DFT results

Q: What does PBEsol give for aluminum nitride [P6₃mc, no. 186] (wurtzite, equibiaxial tensile strain in the (101̄0) plane, out-of-plane stress relaxed)?
A: The average biaxial true stress at 0.8% equibiaxial strain is 3.13 GPa, the average biaxial true stress at 2% equibiaxial strain is 7.64 GPa, the average biaxial true stress at 4% equibiaxial strain is 14.6 GPa, the average biaxial true stress at 6% equibiaxial strain is 20.8 GPa, the average biaxial true stress at 8% equibiaxial strain is 26.2 GPa and the average biaxial true stress at 10% equibiaxial strain is 30.6 GPa.

Task: estimate the RPBE result for nickel monoaluminide [Pm3̄m, no. 221] (biaxial tension, εxx = εyy, σzz = 0, z ⊥ (100)) (remark: past the first instability in r2SCAN).
Answer: average biaxial true stress at 8% equibiaxial strain 12.8 GPa, average biaxial true stress at 10% equibiaxial strain 15.7 GPa, average biaxial true stress at 12% equibiaxial strain 18.3 GPa, average biaxial true stress at 14% equibiaxial strain 20.5 GPa, average biaxial true stress at 16% equibiaxial strain 22.3 GPa and average biaxial true stress at 18% equibiaxial strain 23.6 GPa

Q: What does r2SCAN give for silicon dioxide [P3₁21, no. 152] (low-quartz structure, stretched by the same strain along both in-plane axes of (0001), thickness free to change) (remark: past the peak, where the crystal may have given way; past the first instability in r2SCAN)?
A: The average biaxial true stress at 40% equibiaxial strain is 52.0 GPa.

Task: estimate the r2SCAN result for TaN [P-6m2] (WC-type structure, in biaxial tension in (11-20), equal strains in the plane, free along its normal).
Answer: average biaxial true stress at 12% equibiaxial strain 53.6 GPa, average biaxial true stress at 14% equibiaxial strain 53.0 GPa and average biaxial true stress at 16% equibiaxial strain 27.9 GPa

Q: What does r2SCAN give for tantalum metal [Im3̄m, no. 229] (biaxial tension, εxx = εyy, σzz = 0, z ⊥ (110)) (remark: past the first instability in r2SCAN)?
A: The average biaxial true stress at 8% equibiaxial strain is 13.1 GPa, the average biaxial true stress at 10% equibiaxial strain is 15.0 GPa, the average biaxial true stress at 12% equibiaxial strain is 15.9 GPa and the average biaxial true stress at 14% equibiaxial strain is 15.3 GPa.

Q: What does RPBE give for carbon [Fd3̄m, no. 227] (biaxial tension, εxx = εyy, σzz = 0, z ⊥ (100))?
A: The average biaxial true stress at 0.8% equibiaxial strain is 8.68 GPa, the average biaxial true stress at 2% equibiaxial strain is 20.7 GPa, the average biaxial true stress at 4% equibiaxial strain is 38.4 GPa, the average biaxial true stress at 6% equibiaxial strain is 53.4 GPa, the average biaxial true stress at 8% equibiaxial strain is 65.9 GPa and the average biaxial true stress at 10% equibiaxial strain is 76.3 GPa.

Task: estimate the PBEsol result for gallia [C2/m, no. 12] (isostructural with β-Ga2O3, cell edges b < c < a, β = 104°, stretched by the same strain in all directions within (100), free to relax perpendicular to that plane).
Answer: average biaxial true stress at 0.8% equibiaxial strain 1.82 GPa, average biaxial true stress at 2% equibiaxial strain 4.45 GPa, average biaxial true stress at 4% equibiaxial strain 8.54 GPa and average biaxial true stress at 6% equibiaxial strain 12.1 GPa

Task: estimate the RPBE result for gallium(III) nitride [P6₃mc, no. 186] (wurtzite, equibiaxial tensile strain in the (101̄0) plane, out-of-plane stress relaxed) (remark: past the first instability in r2SCAN).
Answer: average biaxial true stress at 14% equibiaxial strain 26.4 GPa, average biaxial true stress at 14.9% equibiaxial strain 26.6 GPa, average biaxial true stress at 16% equibiaxial strain 26.5 GPa and average biaxial true stress at 18% equibiaxial strain 25.9 GPa

Q: What does r2SCAN give for copper [Fm3̄m, no. 225] (biaxial tension, εxx = εyy, σzz = 0, z ⊥ (111))?
A: The average biaxial true stress at 0.8% equibiaxial strain is 2.37 GPa, the average biaxial true stress at 2% equibiaxial strain is 5.45 GPa, the average biaxial true stress at 4% equibiaxial strain is 9.40 GPa, the average biaxial true stress at 6% equibiaxial strain is 12.1 GPa, the average biaxial true stress at 8% equibiaxial strain is 14.0 GPa and the average biaxial true stress at 10% equibiaxial strain is 15.2 GPa.

Q: What does PBEsol give for ruthenium aluminide [Pm3̄m, no. 221] (biaxial tension, εxx = εyy, σzz = 0, z ⊥ (110)) (remark: past the first instability in r2SCAN)?
A: The average biaxial true stress at 8% equibiaxial strain is 21.8 GPa, the average biaxial true stress at 10% equibiaxial strain is 23.5 GPa, the average biaxial true stress at 11.2% equibiaxial strain is 23.8 GPa, the average biaxial true stress at 12% equibiaxial strain is 23.7 GPa, the average biaxial true stress at 13% equibiaxial strain is 23.1 GPa and the average biaxial true stress at 14% equibiaxial strain is 21.4 GPa.

Task: estimate the RPBE result for lithium tantalate [R3c, no. 161] (isostructural with LiNbO₃, stretched biaxially to equal strains in the (101̄0) plane, thickness free to change) (remark: past the first instability in r2SCAN).
Answer: average biaxial true stress at 6% equibiaxial strain 7.87 GPa, average biaxial true stress at 7% equibiaxial strain 7.78 GPa and average biaxial true stress at 8% equibiaxial strain 7.20 GPa

Q: What does r2SCAN give for SiC [P63mc] (4H polytype, in biaxial tension in (0001), equal strains in the plane, free along its normal)?
A: The average biaxial true stress at 24% equibiaxial strain is 47.8 GPa and the average biaxial true stress at 26% equibiaxial strain is 46.7 GPa.